Simulation summary

amorphous Si3N4 with 4.3 NH2 and 4.3 NH per 100 Å² of surface, reaction N-H* + Si2H6 → N-SiH2(SiH3)* + H2, 1.16 nm² cell; r2SCAN+rVV10 (remark: its edge-sharing tetrahedra may be unusually reactive; one patch of a glass that a learned potential made; the slab has a lower form); length of the new Si-N bond in the product: 1.72 Å; length of the new H-N bond in the product: 1.01 Å
ZrF4 adsorbed on Si-terminated ZrSi2(021) (axes c < a < b); r2SCAN+rVV10//rev-vdW-DF2 (remark: the same calculation in rev-vdW-DF2 missed its lab check on binding energies); ΔG_ads (harmonic approximation, 200 °C, 10 Pa): -0.16 eV; ΔG_ads (harmonic approximation, 300 °C, 10 Pa): 0.11 eV; ΔG_ads (harmonic approximation, 400 °C, 10 Pa): 0.38 eV
SiH2(NMe2)2 adsorbed on bare Co(0001), coverage 1.19 per nm², intact; r2SCAN+rVV10 (remark: at best metastable, as a reacted form is lower in r2SCAN+rVV10); shortest Si_ads–Co_surf bond distance: 2.24 Å; shortest N_ads–Co_surf bond distance: 2.17 Å; shortest H_ads–Co_surf bond distance: 1.58 Å; maximum adsorption-induced Si–H bond length change: 0.250 Å; maximum adsorption-induced Si–N bond length change: 0.095 Å; maximum adsorption-induced C–N bond length change: 0.025 Å
reaction AlH3(N(CH3)3)* → AlH2(N(CH3)3)* + H* on Ir(111) precovered with 11.6 F per nm², 1.03 nm² cell; r2SCAN+rVV10//rev-vdW-DF2 (remark: the same calculation in rev-vdW-DF2 missed its lab check on clean surfaces' barriers; it may split as it lands; the saddle has no imaginary mode on a rigid slab); reaction barrier measured from the adsorbed reactant: 0.15 eV
bare TiN(100), reaction [C2H5S]* + Ru(tmm)(CO)3 → [C2H5S]Ru(tmm)(CO)2* + CO (Ru(tmm)(CO)3 = tricarbonyl(trimethylenemethane)ruthenium) at a full inhibitor layer of ethanethiol (bound by EtSH → C2H5S* + ½ H2; 5.0 per nm²), less one molecule per cell,, 1.78 nm² cell; r2SCAN+rVV10 (remark: not checked against measurements; an unconfirmed saddle); transition-state energy referenced to the reactants at infinite separation: 0.71 eV; surface reaction barrier starting from the adsorbed state: 1.77 eV
N_O in a-Ga2O3, at an O site originally bonded to Ga at 1.86 Å, Ga at 1.94 Å, Ga at 2.05 Å, Ga at 2.08 Å, Fermi level at the conduction band minimum, against ½N2 and ½O2; DD-PBE0 (remark: a learned potential made the glass; not checked against measurements, and a related check on crystals missed; a single hole may be bound too weakly; one site in one model); defect formation energy, q = 0: 4.75 eV
SiClN(C(CH3)(NCH(CH3)2))(CH(CH3)2)* → SiN(C(CH3)(NCH(CH3)2))(CH(CH3)2)* + Cl* on the Co/Si-terminated CoSi(100) surface; r2SCAN+rVV10//rev-vdW-DF2 (remark: the same calculation in rev-vdW-DF2 missed its lab check; the slab's lower magnetic state isn't used); reaction barrier measured from the adsorbed reactant: 0.39 eV
silver substituted for nickel at the (110) twin boundary in MnP-structured NiSi, 1.47 solute atoms per nm²; r2SCAN (remark: not checked against measurements); E_seg at the most stable site vs. the same site type in bulk NiSi (negative if bound): -0.40 eV
single-layer GaSe stacked on polar single-layer Ga2Se3 with the α-In2Se3 structure, 1×1 on 1×1 cells, the polar layer strained to fit, the polar layer's dipole towards GaSe, which lies on its fourfold side; rev-vdW-DF2 (remark: not checked against measurements); binding energy per area between adjacent layers: 15.94 meV/Å²; vertical separation between the closest atomic planes of neighboring layers: 3.180 Å; electrostatic potential step ΔV (upper minus lower vacuum): 1.099 V
bare (111) face of copper, tricarbonyl(2,3-dimethylbutadiene)ruthenium adsorbed on a full inhibitor layer of butanethiol (bound by BuSH → C4H9S* + ½ H2; 6.1 per nm²), 1.48 nm² cell; optB88-vdW//r2SCAN+rVV10 (remark: not checked against measurements); ΔE_ads for the molecularly adsorbed state (negative = stable): -0.58 eV
SrTiO3 with the perovskite structure, (110) film clamped to the lattice of SrMoO3, space group Cc, pseudocubic axes a ≤ b; LDA (remark: the same calculation in PBEsol on the r2SCAN+rVV10 structure missed its lab check); optical relative permittivity parallel to a: 6.24; bb component of the electronic dielectric tensor: 6.24; optical dielectric constant along the c axis: 5.92
wurtzite AlN with B on 4.17% of the cation sites, (0001) film at +3% biaxial strain, one quasi-random Al46B2N48 cell; LDA (remark: not checked against measurements); a lattice parameter: 3.159 Å; c-axis length: 4.812 Å
AbA BcB CaC AbA BcB CaC AbA polytype of 7-layer MoSe2, sites lettered from the bottom, anions in capitals; rev-vdW-DF2 with spin-orbit coupling (remark: not checked against measurements); layer 4 contribution to the CBM (layers counted from the bottom): 9 %; layer 5 contribution to the CBM (layers counted from the bottom): 2 %; layer 6 contribution to the CBM (layers counted from the bottom): 0.00 %; layer 7 contribution to the CBM (layers counted from the bottom): 0.00 %
Hf(OMe)4 adsorbed on hydroxylated monoclinic ZrO2(-111), with 4.5 bridging OH per nm², coverage 0.75 per nm², intact; r2SCAN+rVV10 (remark: a bond of the surface opens); total Bader charge summed over the adsorbate atoms, net of nuclear charge: -0.03 e; shift in the local vacuum level above the surface upon adsorption: -0.24 eV
ScF3(100) (6-fold coordinated site), reaction Sc(CH3)2* + F* + Al(CH3)3(g) → Sc(CH3)3* + AlF(CH3)2(g) at a top Sc atom (originally bonded to 6 F), 1.62 nm² cell; rev-vdW-DF2//r2SCAN+rVV10 (remark: not checked against measurements); reaction energy of the ligand uptake step: 0.91 eV
gaseous W(CO)5(NCMe), name: (acetonitrile)pentacarbonyltungsten; binary-encounter-Bethe (BEB) theory on Hartree-Fock orbitals with an ωB97M-V threshold (remark: not checked against measurements; its ionization threshold is unsure; Hartree-Fock's electronic state may differ from DFT's); k_ion (Maxwellian electrons, k_BT = 2 eV): 1.9e-15 m³/s; k_ion (Maxwellian electrons, k_BT = 3 eV): 8.9e-15 m³/s; k_ion (Maxwellian electrons, k_BT = 5 eV): 4e-14 m³/s; k_ion (Maxwellian electrons, k_BT = 10 eV): 1.7e-13 m³/s
4H-carborundum, Be_C center, on the quasi-cubic site of C, net spin 1 μB at charge -1 and 0 μB at charge -2; HSE06 (remark: the same atoms are lower as another defect); mass-weighted displacement ΔQ between charge states -1 and -2: 0.94 amu^½ Å; maximum displacement of any atom between the q = -1 and q = -2 geometries: 0.08 Å
gas-phase ion-pair formation e⁻ + SiH2(OEt)2 → SiH2(OEt)⁻ + OEt⁺ (rearranged) + e⁻; CCSD(T)//ωB97X-D3(BJ) (remark: not checked against measurements); 0 K thermochemical limit for the reaction: 10.09 eV
Si30C10O55H30 model of organosilicate glass (SiCOH) with a methyl-to-silicon ratio of 1:3, one Ne atom, at one cell's bottleneck, in a ring of 13 Si and 13 O atoms, centred 1.55 Å from the nearest atom of the undisturbed glass, closest contact Ne to H 2.25 Å, at the transition state; r2SCAN+rVV10 (remark: the glass is a bond-switching model); harmonic wavenumber ν̃ of the highest-frequency guest mode in a rigid glass matrix: 170 cm^-1; harmonic vibrational frequency of the guest's 2nd highest mode with the glass atoms frozen: 120 cm^-1
(100)-(2×1) Si0.5Ge0.5 with one H on each dimer atom, etch step (*Ge)2SiF2 + HF(g) → (*Ge)SiF3 + *GeH (HF breaking the Si-Ge back bond; once the site has reacted with 1 HF), at a site where one Si atom starts bonded to F at 1.60, F at 1.60, Ge at 2.37, Ge at 2.37 Å, 1.22 nm² cell; transition-state theory on rev-vdW-DF2//r2SCAN+rVV10 (remark: r2SCAN+rVV10 missed its lab check on barriers; a lower path may exist; one random arrangement of the alloy); log10 of the pseudo-first-order rate constant in s⁻¹ per free site, from the gas at 1 Torr and 25 °C: -14.4; log10 of the pseudo-first-order rate constant in s⁻¹ per free site, from the gas at 1 Torr and 250 °C: -7.0; log10 of the pseudo-first-order rate constant in s⁻¹ per free site, from the gas at 1 Torr and 600 °C: -2.9; log10 of the rate constant (s⁻¹) from the adsorbed state at 25 °C: -8.5; log10 of the rate constant (s⁻¹) from the adsorbed state at 250 °C: 0.3
α-cristobalite SiO2(101) with 4.9 single silanols per nm², reaction O-InMe2* + O3 → O-InMe(OOOMe)* (oxidant's insertion; following O-H* + InMe3 → O-InMe2* + CH4; the grafted In is bonded to one O and one OH of the surface), 1.63 nm² cell; transition-state theory on r2SCAN+rVV10 (remark: not checked against measurements; one determinant describes ozone poorly; the surface has already gained unpaired spins); log10 of the rate constant in s⁻¹ from the adsorbed state at 100 °C: 12.0; log10 of the rate constant in s⁻¹ from the adsorbed state at 400 °C: 12.2
N occupying the oxygen site in amorphous 2:1:1 In-Ga-Zn oxide, at an O site originally bonded to Ga at 1.84 Å, Zn at 1.86 Å, In at 2.14 Å; HSE06 (remark: a learned potential made the glass; not checked against measurements, and a related check on crystals missed; one site in one model); energy of the oxygen vacancy filling reaction with half a molecule of N2 (defect charge 0 unfilled and -1 filled, Fermi level at the conduction band minimum, negative if favoured): 0.30 eV; energy of the oxygen vacancy filling reaction with half a molecule of N2 (defect charge +2 unfilled and -1 filled, Fermi level at the conduction band minimum, negative if favoured): 0.81 eV
sinoite (disilicon dinitride oxide), Cd_Si center, with the pure elements as reservoirs; r2SCAN with HSE06 band edges (remark: not converged with the cell's size; not checked against measurements); formation energy with the Fermi level at midgap: 6.46 eV; equilibrium charge state for a mid-gap Fermi level: -2 e
W on Ni's site in amorphous Ni60Nb40, mean over sites; RPBE on r2SCAN geometries (remark: the same calculation in r2SCAN missed its lab check; a learned potential made the glass; only 1 site gave a value; sites were chosen for an easy hop of the host's atom); activation energy of the vacancy hop relative to that of Ni itself (difference in barriers minus vacancy binding): -0.01 eV